a free-standing (010) film of 4 cation layers cut from polar orthorhombic (Pmn21) HfO2, indexed on a 3.4 × 5.1 × 3.8 Å cell, bare / HSE06 on r²SCAN+rVV10 geometries (remark: not checked against measurements; the k-mesh can miss a band edge) / energy from the valence band maximum to the vacuum level (average of both surfaces) 8.99 eV / electron affinity averaged over both surfaces 3.05 eV / calculated bandgap energy (counting any surface states) 5.94 eV
unsupported (001) nanosheet comprising 4 cationic layers of t-ZrO₂ (P42/nmc), pristine surface, indexed using lattice parameters 3.6, 3.6 and 5.2 Å / HSE06 on r²SCAN+rVV10 geometries (remark: not checked against measurements; the k-mesh can miss a band edge) / energy from the valence band maximum to the vacuum level (average of both surfaces) 8.32 eV / electron affinity averaged over both surfaces 3.29 eV / calculated bandgap energy (counting any surface states) 5.04 eV
unsupported (101) nanosheet comprising 6 cationic layers of t-Hf₀.₅Zr₀.₅O₂ (P42/nmc), indices based on a 3.6 × 3.6 × 5.2 Å unit cell, layered Hf/Zr ordering, 2 adsorbed H₂O per face, 45 Å² surface cell / r²SCAN+rVV10 (remark: the same calculation in HSE06 missed its lab check; sensitive to the arrangement of H; the k-mesh can miss a band edge) / ionisation potential from the bulk valence band maximum at the higher-vacuum-level face 7.17 eV / bulk-referenced IP of the surface with the lower vacuum energy 7.01 eV